Computed values

## CrIr5 in Amm2, (110) surface, 5.7 Å film
r²SCAN results
remark: doubtful
surface energy: 2.78 J/m²